Calculated properties

With r2SCAN on HSE06 geometries, we obtain for a vacancy of Ge in diamond-cubic Ge in Fd-3m (at the measured lattice, charge -1, spin 1/2, about Cs symmetry, nucleus: Ge with 4 Ge at 2.45 to 2.47 Å, 4.2 Å from the atom with the most spin, mean of 2 alike) (remark: probably depends on the cell's size; sensitive to the k-mesh; rough, as it's sensitive to the k-mesh; the isotropic part lacks core polarization) an isotropic ⁷³Ge hyperfine constant of -7.34 MHz and a uniaxial part (A∥ − A_iso)/2 of the Ge-73 hyperfine tensor of -2.28 MHz.
With r2SCAN on HSE06 geometries, we obtain for a Si-site vacancy (VSi) in zinc-blende SiGe (an ordered alloy, charge +1, spin 1/2, about C3v symmetry, nucleus: Ge with 3 Si at 2.41 Å, with the most spin) (remark: sensitive to the k-mesh; rough, as it's sensitive to the k-mesh; the isotropic part lacks core polarization) an isotropic ⁷³Ge hyperfine constant of -170 MHz and a uniaxial part (A∥ − A_iso)/2 of the Ge-73 hyperfine tensor of -19.2 MHz.